formula; space group; functional; result
MnVO(PO4); P-1; r2SCAN+U; "mean Bader basin volume (Mn) 12.9 Å³; mean Bader basin volume (V) 8.1 Å³; mean Bader basin volume (P) 2.8 Å³; mean Bader basin volume (O) 13.7 Å³"
K₂NaZn₂H₅C₄O₁₄; P2₁/c, no. 14; r2SCAN+rVV10; "nearest neighbours (H–O) 0.99 Å; nearest neighbours (C–O) 1.27 Å; nearest neighbours (Zn–O) 2.00 Å; nearest neighbours (Na–O) 2.28 Å; nearest neighbours (K–O) 2.67 Å"
ZrTi4Co5; P4/mmm; r2SCAN meta-GGA; "absorption of a small sphere in water (400 to 700 nm) 8.4 μm²/μm³; absorption of a small sphere in water (700 to 1350 nm) 6.3 μm²/μm³"
Pb₃Bi₂Te₂Se₄; R-3m, no. 166; r2SCAN+rVV10; "bulk over shear modulus 1.69; longitudinal sound speed 2.92 km/s; transverse sound speed 1.68 km/s; mean sound speed 1.87 km/s; Debye temperature 177 K; minimum lattice thermal conductivity 0.36 W/(m K)"
MnFeAl2; Cmmm; r2SCAN meta-GGA; "elastic constant (C44) 113 GPa; elastic constant (C55) 41.6 GPa; elastic constant (C66) 113 GPa"
ScHfNi₂Sn₂; P3m1, no. 156; r2SCAN meta-GGA; "interband ε2 (0.5 eV) 37; interband ε2 (0.75 eV) 12; interband ε2 (1 eV) 14; interband ε2 (1.25 eV) 9.1; interband ε2 (1.5 eV) 11; interband ε2 (2 eV) 23"
Li2PtAl2; R-3m; r2SCAN meta-GGA; "states at Fermi level with spin-orbit coupling 0.25 per eV per atom; cohesive energy with spin-orbit coupling 3.83 eV/atom"
Sr₂Cu₂Zn₁₅; R-3m, no. 166; r2SCAN meta-GGA; "quadrupole coupling size (Cu) 1.81 MHz; highest NQR line (Cu) 0.904 MHz"
Ca₂Cu₂Si₃; Cmcm, no. 63; r2SCAN meta-GGA; "plasma frequency 3.68 eV; rms Fermi velocity 5.75 ×10⁵ m/s; resistivity times mean free path 22.4 ×10⁻¹⁶ Ω m²; lowest plasma frequency 2.92 eV; highest plasma frequency 4.45 eV; resistivity times mean free path along best axis 15.4 ×10⁻¹⁶ Ω m²"
Cr₃H₉S₂O₁₅; P1, no. 1; r2SCAN+U+rVV10; "hole density of states mass 18 m_e; effective density of valence states at 300 K 2e+21 per cm³; distance to the next valence band of its spin 0.01 eV"
Mg₈IrSn₂; Immm, no. 71; r2SCAN meta-GGA; "mean Bader basin volume (Mg) 7.6 Å³; mean Bader basin volume (Ir) 63.5 Å³; mean Bader basin volume (Sn) 54.1 Å³"
YVSeS₃; P-1, no. 2; HSE06 hybrid DFT; "calculated least direct gap 1.93 eV; calculated band gap with spin-orbit coupling 1.83 eV"
ScHfCu₆; Pmm2, no. 25; r2SCAN meta-GGA; "reflectance (450 nm) 48 %; reflectance (550 nm) 50 %; reflectance (633 nm) 54 %; reflectance (650 nm) 55 %"
C₆H₅IN₂O₂; P-1, no. 2; r2SCAN+rVV10; distance to the next valence band 0.09 eV
Y5Zn2Sn; I4/mcm; r2SCAN meta-GGA; "mean Bader charge (Y) 1.35 e; mean Bader charge (Zn) -2.02 e; mean Bader charge (Sn) -2.45 e"
Hg₃In₂S₆; R3, no. 146; r2SCAN+rVV10 shifted to the HSE06 gap; "refractive index at 589 nm (across c) 2.69; refractive index at 589 nm (along c) 2.88"
Ca8In2Bi; C2/m; r2SCAN meta-GGA; states at the Fermi level 0.55 per eV per atom
La₂AgAl₆Si₄; R-3m, no. 166; r2SCAN meta-GGA; "unscreened plasma energy of free electrons 3.78 eV; least unscreened plasma energy over polarisations 1.61 eV; lowest plasmon 14.28 eV; sunlight absorbed by an opaque piece 49 %; daylight through a 10 nm film 23 %; width of hyperbolic range 0.15 eV"
C3H9NO3S; P212121; r2SCAN+rVV10; "electrons per atom (filled shells, N 2p) 3.7; band centre from the valence band top (filled shells, N 2p) -7.00 eV; electrons per atom (filled shells, S 3p) 1.5; band centre from the valence band top (filled shells, S 3p) -5.87 eV"
Hf6Cu7Zn16; Fm-3m; r2SCAN meta-GGA; "nearest neighbours (Cu–Zn) 2.43 Å; nearest neighbours (Hf–Zn) 2.84 Å"
Sr2AuSb2; C2/m; r2SCAN+rVV10; calculated band gap with spin-orbit coupling 0.00 eV
RhIrPd; P-3m1; r2SCAN meta-GGA; states at Fermi level with spin-orbit coupling 1.34 per eV per atom
Ca₂Fe₃Sb(PO₄)₆; R3, no. 146; r2SCAN+U; "nearest neighbours (P–O) 1.51 Å; nearest neighbours (Fe–O) 1.93 Å; nearest neighbours (Sb–O) 1.94 Å; nearest neighbours (Ca–O) 2.32 Å"
Cs₃ScV₂O₈; P-3m1, no. 164; r2SCAN meta-GGA; "bulk over shear modulus 2.39; longitudinal sound speed 4.53 km/s; transverse sound speed 2.35 km/s; mean sound speed 2.63 km/s; Debye temperature 298 K; minimum lattice thermal conductivity 0.75 W/(m K)"